Q: What does r²SCAN give for ScMgMn$_{6}$Ge$_{5}$ in R3m?
A: The calculated density is 6.41 g cm⁻³, the E$_{compound}$ − E$_{competing}$ phases is 164 meV atom⁻¹, the cohesive energy is 3.59 eV/atom and the DOS(E$_{F}$) is 0.46 per eV per atom.

Task: estimate the r²SCAN+rVV10 result for LuAlSe3 in Pnma.
Answer: calculated density 5.69 g cm⁻³, E$_{compound}$ − E$_{competing}$ phases 42 meV atom⁻¹ and cohesive energy 4.79 eV/atom

Experimentally, ZrNI (Pmmn) has a density of 5.31 g/cm³ (FeOCl type, X-ray density, X-ray powder diffraction).
Q: What does r²SCAN+rVV10 give for FeOCl-type zirconium nitride iodide?
A: The calculated density is 5.30 g cm⁻³, the E$_{compound}$ − E$_{competing}$ phases is -130 meV atom⁻¹ and the cohesive energy is 5.74 eV/atom.

Task: estimate the r²SCAN result for Mn2Ni4SnGe in R-3m.
Answer: calculated density 8.67 g cm⁻³, cohesive energy 4.29 eV/atom and DOS(E$_{F}$) 0.51 per eV per atom

Q: What does r²SCAN+rVV10 give for Cs2TlBiAs2 in Cmcm?
A: The calculated density is 6.63 g cm⁻³, the E$_{compound}$ − E$_{competing}$ phases is 85 meV atom⁻¹, the cohesive energy is 2.48 eV/atom and the DOS(E$_{F}$) is 0.17 per eV per atom.

Task: estimate the r²SCAN result for titanium monohydride in P4/nmm.
Answer: calculated density 4.10 g cm⁻³, cohesive energy 3.86 eV/atom and DOS(E$_{F}$) 0.62 per eV per atom

Experimentally, V2O5 (rhombic, Pmmn) has a density of 3.357 g/cm³ (291 K).
Task: estimate the r²SCAN+U result for vanadium pentoxide in I2$_{1}$3.
Answer: calculated density 1.48 g cm⁻³ and E$_{compound}$ − E$_{competing}$ phases 74 meV atom⁻¹

In the lab, NaNbO3 (orthorhombic, Pbcm) shows a density of 4.55 g/cm³.
Q: What does r²SCAN give for T2-phase sodium niobate?
A: The calculated density is 4.58 g cm⁻³, the E$_{compound}$ − E$_{competing}$ phases is 15 meV atom⁻¹ and the cohesive energy is 5.93 eV/atom.

Task: estimate the r²SCAN+U+rVV10 result for Mn(BF$_{4}$)F in Cmc2$_{1}$.
Answer: calculated density 2.84 g cm⁻³ and E$_{compound}$ − E$_{competing}$ phases 47 meV atom⁻¹

Q: What does r²SCAN give for Mn$_{2}$Co$_{2}$RhSb in P$\bar{3}$m1?
A: The calculated density is 9.24 g cm⁻³, the cohesive energy is 4.24 eV/atom and the DOS(E$_{F}$) is 0.26 per eV per atom.

Measurements on MnPO4 (purpurite, Pnma) find a density of 3.4 g/cm³.
Q: What does r²SCAN+rVV10 give for manganese(III) phosphate in C2/c?
A: The calculated density is 3.85 g cm⁻³, the E$_{compound}$ − E$_{competing}$ phases is -44 meV atom⁻¹ and the cohesive energy is 5.41 eV/atom.

When LuAgTe2 (P3m1) is measured, the density is 8.06 g/cm³ (trigonal, CuScS2 type, X-ray).
Task: estimate the r²SCAN+rVV10 result for LuAgTe$_{2}$ in P3m1.
Answer: calculated density 7.36 g cm⁻³, E$_{compound}$ − E$_{competing}$ phases 40 meV atom⁻¹ and cohesive energy 4.15 eV/atom